Relaxed structures from a DFT study of Zn on Hf's site near the interface of amorphous HfO2 on amorphous InGa3Zn2O8

They can include metastable forms and reference structures, such as a clean host or a free molecule. Learned potentials proposed many of the starting structures, and made any amorphous part.

A periodic cell (Ga60Hf79In20O320Zn41, charge -1, net moment 1 μB), relaxed in HSE06:
520
Lattice="11 11 0 -11 11 0 0 0 25.96" pbc="T T T"
O -4.727 8.379 0.016
O 6.297 8.362 0.003
Ga 0.854 4.858 0.174
Ga 0.855 15.845 0.164
O 0.624 1.344 0.395
O 0.62 12.333 0.393
Ga -9.205 9.351 0.562
Ga 1.811 9.354 0.563
O 4.502 5.753 0.728
O -6.718 10.986 0.669
O 4.305 10.982 0.664
O 4.508 16.747 0.729
O 0.556 8.03 0.79
O 0.49 19.074 0.824
O -0.744 5.846 0.944
O -7.566 8.453 0.906
O 3.455 8.461 0.915
O -0.734 16.844 0.93
Zn -6.25 12.893 0.993
Zn 4.755 12.889 0.983
In -1.257 2.43 1.106
In -1.268 13.437 1.101
O -3.309 9.963 1.317
O 7.696 9.959 1.302
O 1.82 16.506 1.649
O 1.817 5.501 1.665
O -3.812 5.861 1.708
Zn 7.281 11.844 1.7
Zn -3.729 11.855 1.705
O -3.82 16.85 1.704
Zn -3.916 7.968 1.787
Zn 7.062 7.962 1.796
In -1.235 9.832 1.845
In 9.763 9.796 1.839
O -9.981 10.364 1.944
O 1.011 10.35 1.945
Ga -6.505 9.771 2.092
Ga 4.497 9.772 2.1
Ga -9.606 12.287 2.143
Ga 1.387 12.283 2.14
O -4.79 13.617 2.143
O 6.211 13.614 2.137
Zn -5.297 15.577 2.093
Zn 5.704 15.577 2.068
O -7.858 13.024 2.189
O 3.14 13.017 2.178
Ga 0.501 17.763 2.248
Ga 0.5 6.769 2.254
O -1.953 7.805 2.344
O 0.581 3.017 2.408
In 3.457 6.769 2.442
O 0.584 14.021 2.396
In 3.459 17.761 2.444
O -1.996 18.775 2.361
Ga -2.101 5.6 2.528
O 9.335 11.848 2.478
O -1.662 11.865 2.487
Ga -2.117 16.607 2.55
O -2.108 3.716 2.55
O -2.107 14.723 2.551
Zn 2.611 3.844 2.699
Zn 2.611 14.84 2.681
O -5.782 8.077 2.85
O 5.217 8.075 2.871
O -5.236 11.05 2.992
O 5.768 11.046 3
O 1.704 7.845 3.145
O 1.709 18.843 3.129
O 4.215 4.919 3.364
O 4.226 15.902 3.353
O -0.408 5.781 3.542
O -7.673 10.161 3.463
O 3.32 10.169 3.461
O -0.409 16.786 3.536
Zn -3.451 13.868 3.629
Zn 7.539 13.868 3.615
Ga -9.504 9.649 3.719
Ga 1.491 9.65 3.736
Zn -6.96 12.001 3.708
Zn 4.035 12.007 3.702
Ga 0.162 4.063 3.9
Ga 0.163 15.066 3.888
O -0.708 9.654 3.998
O -0.718 20.629 3.978
O -9.837 11.741 4.079
O 1.164 11.748 4.079
O -2.811 6.059 4.285
O -2.808 17.032 4.325
In -1.941 7.96 4.494
Ga 6.741 10.639 4.482
Ga -4.245 10.663 4.471
In -0.916 11.8 4.531
In 10.082 11.778 4.506
O 1.9 15.281 4.548
In -1.961 18.946 4.508
O 1.894 4.284 4.566
Ga -5.54 7.881 4.691
Ga 5.439 7.854 4.725
O -3.894 8.894 4.662
O 7.087 8.873 4.688
O 3.487 6.914 4.879
O -2.979 11.988 4.945
O 3.477 17.89 4.861
O -0.742 2.944 5.043
O 8.026 11.947 4.956
O -0.747 13.967 5.042
O -4.425 14.589 5.068
O 6.607 14.576 5.088
Ga 3.469 16.047 5.141
Ga 3.457 5.066 5.157
O -7.329 12.945 5.282
O 3.688 12.95 5.282
Ga -3.768 5.198 5.551
O 1.612 9.304 5.592
Ga -3.764 16.173 5.605
O 1.606 20.295 5.569
O -5.083 6.45 5.705
O 5.913 6.427 5.74
O -5.127 11.246 5.968
O 5.883 11.223 5.998
In -9.102 12.226 6.024
In 1.905 12.23 6.024
Ga 2.765 8.032 6.133
Ga 2.775 19.033 6.091
Zn -5.946 13.909 6.162
Zn 5.083 13.886 6.168
O -6.42 8.703 6.29
O 4.579 8.689 6.35
O -1.25 7.894 6.446
O -1.263 18.887 6.457
O -0.195 0.306 6.557
O -0.178 11.353 6.593
Zn 0.007 9.345 6.705
Zn 0.022 20.303 6.692
Ga -0.538 3.377 6.812
O 4.048 4.529 6.829
Ga -3.554 12.124 6.783
Ga 7.463 12.081 6.783
Ga -0.539 14.412 6.81
O 4.098 15.53 6.81
Ga -6.256 10.377 7.088
Ga 4.76 10.365 7.136
O 1.048 2.595 7.347
O -0.421 5.127 7.263
O -3.019 5.179 7.259
O 1.089 13.67 7.295
O -3.022 16.137 7.317
O -0.421 16.162 7.266
Zn 5.665 7.226 7.433
Zn -5.302 7.282 7.388
O -7.972 10.984 7.38
O 3.054 11.012 7.393
O -4.698 13.347 7.546
O -1.895 2.309 7.588
Ga -1.838 6.598 7.608
O 6.342 13.316 7.575
O -1.892 13.358 7.58
Ga -1.87 17.59 7.621
O 2.08 7.397 7.706
O -2.656 10.753 7.726
O 2.077 18.463 7.689
O 8.323 10.746 7.807
O 7.425 7.631 8.22
O -3.574 7.651 8.23
Ga 9.936 11.629 8.21
Ga -1.113 11.706 8.238
Zn 0.962 16.932 8.232
Zn 0.963 5.865 8.267
O -5.215 10.345 8.574
O 5.801 10.381 8.634
In -3.291 3.604 8.68
O 0.475 9.763 8.65
Ga 4.271 15.695 8.73
O 0.425 20.81 8.668
Ga 4.226 4.651 8.762
Ga -3.507 9.439 8.835
In -3.319 14.544 8.81
O -6.405 6.699 8.857
O 4.558 6.656 8.903
Ga 7.468 9.386 8.861
Ga -8.781 10.345 8.911
Ga 2.235 10.334 8.904
Zn 1.802 2.648 9.045
Zn 1.879 13.614 8.967
O -0.755 6.848 9.192
Zn -5.463 12.476 9.17
Zn 5.483 12.566 9.206
O -7.215 13.861 9.164
O 3.841 13.903 9.15
O -0.769 17.888 9.201
Ga 2.903 18.423 9.413
Ga 2.871 7.382 9.451
O -4.99 15.631 9.515
O 6.053 15.672 9.528
O 2.453 16.498 9.527
O 2.398 5.439 9.599
O -7.515 9.197 9.595
O 3.486 9.172 9.589
O -3.64 12.722 9.802
Ga -0.229 8.661 9.984
O -1.995 9.271 10.034
O -9.012 11.77 9.998
O 1.981 11.778 9.964
O 9.929 11.97 10.045
Ga -0.246 19.685 10.019
O 8.967 9.278 10.13
O -0.991 12.049 10.07
O 7.196 13.064 10.107
In 6.329 6.6 10.199
In -4.626 6.682 10.155
O -2.105 4.138 10.442
O 6.449 8.795 10.482
O -4.5 8.889 10.506
O -2.06 15.105 10.521
O 1.372 7.799 10.601
O 1.382 18.825 10.585
Ga -1.4 5.837 10.663
Ga -6.097 9.887 10.683
Ga 4.902 9.891 10.669
O 1.325 14.185 10.729
Ga -1.377 16.847 10.665
O 1.165 3.139 10.791
O -6.109 11.703 10.784
O 4.828 11.716 10.781
Ga 8.325 11.928 11.01
O -2.801 6.843 11.141
Ga -2.645 11.97 11.071
Zn 0.546 11.348 11.156
Zn -10.48 11.44 11.161
In -7.616 13.004 11.207
In 3.318 13.026 11.23
O -2.83 17.774 11.163
Ga 1.974 15.92 11.302
Ga 1.885 4.811 11.414
Zn 7.301 14.483 11.593
O 0.115 16.325 11.585
O 3.573 4.019 11.736
O 0.002 5.296 11.694
Ga -2.935 8.77 11.655
Ga 7.972 8.775 11.675
O 3.575 15.043 11.738
O -5.869 6.69 11.827
O 0.077 9.554 11.828
O 0.103 20.583 11.84
O 5.118 6.649 11.889
In -0.467 14.118 11.871
In -0.665 3.12 12.057
O 7.708 10.667 12.192
O -2.807 10.583 12.279
Zn -3.148 14.962 12.315
O -6.441 9.398 12.4
O 4.586 9.383 12.39
Ga 1.111 8.044 12.495
O 8.402 13.078 12.504
Ga 4.792 16.09 12.528
Ga 1.148 19.005 12.484
Ga 4.76 5.05 12.593
O -2.974 13.033 12.566
O 2.098 6.326 12.827
O -0.085 12.279 12.771
O 2.132 17.286 12.8
O 0.041 1.271 12.855
O 2.762 11.897 12.87
O -8.117 11.976 12.937
O 6.251 15.103 12.994
Zn 5.723 8.042 13.198
Zn -5.278 8.067 13.18
O -4.742 15.235 13.209
O -3.383 8.193 13.334
O 1.29 3.712 13.383
O -0.424 7.386 13.395
O 7.639 8.191 13.353
Zn -0.909 10.454 13.365
O -1.516 15.328 13.381
O -0.393 18.35 13.352
Zn 10.369 10.384 13.457
O 1.111 14.563 13.472
Zn -7.536 10.212 13.649
Zn 3.454 10.196 13.595
O -1.291 4.187 13.805
Hf 0.227 16.434 13.8
Hf 0.247 5.519 13.866
O 2.093 8.638 14.037
O 2.116 19.603 14.028
Hf 1.635 1.945 14.127
Hf 7.417 11.804 14.075
Hf -3.596 11.917 14.2
Hf 1.538 12.747 14.183
O 4.211 5.258 14.407
O 4.312 16.276 14.357
Zn -2.095 7.449 14.537
Zn -2.057 18.382 14.541
Hf 3.15 6.962 14.713
O 8.894 10.674 14.724
O 5.745 13.009 14.72
Hf 3.171 17.94 14.716
O -2.18 10.707 14.897
O 0.433 10.775 14.922
O -5.279 13.06 14.858
O -6.075 7.948 14.954
O 4.913 7.949 14.966
O -10.552 10.678 15.069
Hf 5.678 14.995 15.057
Hf -5.408 15.037 15.207
O -4.982 10.623 15.292
O 6.095 10.606 15.254
O 8.495 13.126 15.321
O -2.49 13.197 15.338
O 1.634 16.7 15.316
O 1.63 5.719 15.37
Zn -2.112 15.146 15.39
O -7.819 10.628 15.523
O 3.187 10.672 15.465
O -7.921 13.501 15.535
O 3.094 13.47 15.456
O -0.978 16.789 15.49
O -3.724 5.044 15.591
O -0.963 5.946 15.603
O 0.493 2.075 15.808
Hf -1.916 4.094 15.788
O -3.833 16.061 15.835
O 0.577 12.989 15.939
Hf 1.484 9.507 16.123
Hf 9.942 11.817 16.098
Hf 4.594 11.967 16.114
O -3.047 18.919 16.136
O -3.074 7.893 16.161
Hf -6.431 11.941 16.175
Hf -1.095 11.912 16.156
Hf 1.527 20.422 16.192
Hf -4.857 8.873 16.422
Hf 6.159 8.868 16.417
O 2.669 7.748 16.581
O 2.739 18.73 16.589
O -0.045 8.107 16.684
O -0.07 19.013 16.696
O -0.073 4.088 17.013
O 5.379 14.959 17.041
Hf 0.524 17.04 16.979
Hf 0.629 6.2 17.062
O -0.002 15.021 17.077
Hf 1.821 2.975 17.182
Hf 1.888 14.001 17.156
O -5.774 15.008 17.174
O -0.858 10.385 17.509
O 10.103 10.364 17.513
O -5.529 7.215 17.566
O 5.439 7.225 17.579
O 5.963 12.217 17.61
O -2.579 4.279 17.707
Hf -1.889 8.52 17.725
O -5.077 12.235 17.662
Hf -1.882 19.483 17.74
Hf -4.173 5.64 17.795
Hf -4.245 16.642 17.842
O -1.493 1.822 17.87
O -3.534 9.717 17.908
O 7.458 9.686 17.908
O -6.098 9.757 17.892
O 4.895 9.757 17.86
O -8.894 10.097 17.917
O 2.118 10.136 17.862
O -7.554 12.834 17.926
O 3.516 12.852 17.873
O 2.124 4.835 18.008
O -1.51 12.765 17.97
O -2.67 15.205 17.965
O 2.168 15.881 17.978
Hf -7.343 8.108 18.44
Hf 3.641 8.118 18.414
O 1.002 1.805 18.621
O -2.771 6.859 18.672
O 1.091 12.88 18.658
O -2.789 17.841 18.663
Hf 5.287 13.837 18.799
Hf -0.963 3.644 18.881
O -0.274 5.76 18.894
Hf -5.774 13.837 18.867
Hf -0.858 14.557 18.856
O -0.248 16.762 18.892
O 1.623 7.529 18.974
O 1.669 18.575 19.052
Hf -4.628 10.948 19.234
Hf 6.396 10.942 19.209
Hf -0.969 11.349 19.312
Hf 10.054 11.434 19.251
Hf 2.652 11.517 19.31
Hf -8.365 11.489 19.359
O 6.063 15.774 19.409
O -0.891 8.471 19.538
O -4.984 15.762 19.499
O -0.898 19.412 19.557
O 3.79 6.473 19.671
O 3.83 17.459 19.656
O 6.911 13.095 19.808
Hf 1.752 5.637 19.909
O -4.131 13.084 19.86
Hf 1.764 16.662 19.875
O -6.409 11.942 20.026
O 4.623 11.929 19.983
O 3.246 9.423 20.076
O -7.732 9.455 20.106
O -2.696 10.799 20.147
O 8.348 10.8 20.119
O -2.2 15.484 20.122
O -2.165 4.529 20.244
O -10.264 10.784 20.194
O 0.784 10.778 20.173
O 0.691 3.92 20.334
Hf -1.563 6.502 20.426
O 4.192 14.433 20.424
O 0.698 14.941 20.354
Hf -1.551 17.47 20.396
O -1.177 2.095 20.462
Hf 0.953 8.77 20.504
O -1.114 13.038 20.494
O -6.898 14.443 20.458
Hf 0.921 19.769 20.534
O -4.889 9.741 20.946
O 6.13 9.732 20.921
Hf 4.699 5.324 21.175
O -8.678 12.594 21.171
O 2.374 12.592 21.155
Hf 4.721 16.326 21.154
O 0.384 6.808 21.256
O -2.961 7.684 21.321
Hf -3.411 14.274 21.295
Hf 7.613 14.26 21.287
O 0.376 17.791 21.275
O -2.934 18.663 21.322
Hf 0.524 2.311 21.531
Hf 0.577 13.309 21.523
O 2.619 5.596 21.743
O 2.644 16.595 21.715
Hf -2.937 9.619 21.822
Hf 8.091 9.611 21.801
Hf -6.65 9.047 21.874
Hf 4.359 9.048 21.855
O -0.768 9.505 21.916
O -0.758 20.468 21.945
O -4.383 4.902 21.967
O -5.724 7.176 22.013
O 5.279 7.179 22.007
Hf -6.823 13.009 22.021
Hf 4.215 13.003 21.99
O -4.41 15.892 21.999
O 2.273 8.44 22.138
O 2.269 19.431 22.143
O -1.907 16.595 22.37
O -1.887 5.701 22.453
O -6.793 10.961 22.543
O 4.233 10.959 22.524
O 6.228 13.147 22.511
O -4.809 13.158 22.525
O -2.308 2.819 22.945
Hf -3.784 6.663 22.934
O -2.341 13.8 22.95
O -6.797 14.975 22.911
O 4.22 14.964 22.887
Hf -3.782 17.652 22.911
O 0.451 3.474 23.139
Hf 1.618 6.772 23.068
O 0.449 14.456 23.145
Hf 1.624 17.751 23.052
O 0.394 0.937 23.248
O 0.424 11.924 23.238
O -3.826 8.695 23.497
O 7.192 8.685 23.482
O -2.359 10.745 23.506
O 8.647 10.746 23.49
Hf -0.371 10.158 23.728
Hf -0.362 21.148 23.744
Hf -1.362 4.392 23.875
O 0.295 8.213 23.941
Hf -1.372 15.371 23.868
O -6.743 8.922 24.024
O 4.278 8.924 24.009
O -7.857 12.707 24.037
O 3.16 12.706 24.027
O 0.327 19.202 23.965
O 3.093 6.371 24.4
Hf -3.918 13.202 24.412
Hf 7.099 13.207 24.409
O 3.096 17.35 24.395
O 0.301 5.799 24.506
O -5.218 5.96 24.462
O 5.786 5.965 24.467
O 0.301 16.783 24.489
Hf -7.094 10.857 24.569
Hf 3.925 10.862 24.559
Hf 1.246 2.182 24.67
O -2.522 6.577 24.714
O -4.937 11.305 24.703
O 6.077 11.311 24.695
Hf 1.257 13.168 24.669
O -2.488 17.514 24.651
Hf 4.124 4.489 24.786
Hf 4.128 15.477 24.763
O -2.995 3.947 25.04
O -9.088 10.294 24.973
O 1.942 10.295 24.977
Hf 7.482 9.934 25.134
O -2.99 14.923 25.061
Hf -3.521 9.944 25.155
Hf 4.629 7.457 25.349
Hf -6.379 7.449 25.353
Hf -0.816 7.369 25.39
O -5.604 14.008 25.408
O 5.408 14.007 25.4
Hf -0.812 18.347 25.376
O -0.345 3.505 25.538
O 2.311 3.828 25.465
O -1.407 9.412 25.518
O -0.342 14.491 25.532
O 2.318 14.819 25.46
O -1.424 20.389 25.493
Zn -3.797 5.506 25.802
Zn -3.79 16.498 25.796
O -2.8 12.298 25.9
O 8.213 12.316 25.897
